Compound & Symmetry & Theory & Result \\
\hline
Hf4CoP & I422 & PET-OMat-S (machine-learned potential) & formation energy per atom -0.6 eV per atom \\
Ca2Mg2AsSe2Cl & Imm2 & HSE06 & highest Γ-point phonon frequency of the simulation cell 287.8 cm-1; Ca$_4$AsSe$_2$Cl–Mg$_4$AsSe$_2$Cl mixing energy (I4/mmm endmembers as reference) 35.09 meV atom⁻¹ \\
Ru$_4$Al$_3$Ga intermetallic & Im$\bar{3}$m, cubic & PBEsol & formation energy per atom -0.6 eV per atom \\
LaY2Fe3Si6 & C2/m & HSE06 & calculated E$_g$ 0.0 eV \\